Computed values

[HSE06] HfSiO4 (I41/amd), Si on Hf's site next to Y on Hf's site, charge -2, spin 1/2, about C1 symmetry, nucleus: Y with 8 O at 2.18 to 2.39 Å, part of the defect, 3.2 Å from the atom with the most spin (remark: the isotropic part lacks core polarization): isotropic HFCC of ⁸⁹Y = -0.97 MHz, Y-89 axial HFCC b (A∥ = a_iso + 2b) = -0.14 MHz
[r2SCAN on HSE06 geometries] cubic Y2O3 (Ia-3), Zn on Y's site, charge +2, spin 3/2, on the Y site with 6 O at a mean 2.28 Å, about C3 symmetry, nucleus: Y with 6 O at 2.20 to 2.39 Å, 2.39 Å from the atom with the most spin, mean of 3 alike (remark: a lower, rearranged state exists; the ground state is unsure; the isotropic part lacks core polarization): isotropic HFCC of ⁸⁹Y = 2.36 MHz, Y-89 axial HFCC b (A∥ = a_iso + 2b) = -0.43 MHz
[PBEsol on HSE06 geometries] ordered Hf0.5Zr0.5O2 (Pc, monoclinic), Y_Zr-Ti_Hf pair, polar orthorhombic phase, Hf and Zr in alternate (001) planes, charge 0, spin 1/2, about C1 symmetry, nucleus: Y with 8 O at 2.16 to 3.02 Å, part of the defect, 2.38 Å from the atom with the most spin (remark: hardly checked against measurements for such a metal; a lower, rearranged state exists; the isotropic part lacks core polarization): isotropic HFCC of ⁸⁹Y = 0.52 MHz, Y-89 axial HFCC b (A∥ = a_iso + 2b) = -0.47 MHz
[PBEsol on HSE06 geometries] HfO2 (hafnium oxide) (Pca2_1, orthorhombic), Y_Hf-Y_Hf pair, charge -1, spin 1/2, about C1 symmetry, nucleus: Y with 8 O at 2.15 to 3.02 Å, part of the defect, 2.38 Å from the atom with the most spin (remark: this charge is never the stable one; the electron may be partly the host's own; the isotropic part lacks core polarization): isotropic HFCC of ⁸⁹Y = 0.90 MHz, Y-89 axial HFCC b (A∥ = a_iso + 2b) = -0.56 MHz